Simulation summary

r2SCAN gives ordered Mg$_{0.4}$Cd$_{0.4}$Zn$_{0.2}$Te (R3m) (remark: without LO-TO splitting) a highest Γ-point phonon frequency of 279 cm-1.

PBEsol predicts that ordered Ge$_{0.25}$Si$_{0.75}$O$_2$ (Cmmm) has a Debye characteristic temperature from elastic data of 1023 K.

r2SCAN gives In3GaAlN5 (R3m) a hole effective mass (harmonic mean over directions) of 0.237 mₑ.

MS2 predicts that HfNbSi$_2$C$_4$ (P3m1) (-2.25% biaxial strain in the (0001) plane, other dimensions held) has an electronic density of states near the Fermi level (within about 0.2 eV) of 0.378 states/eV per atom.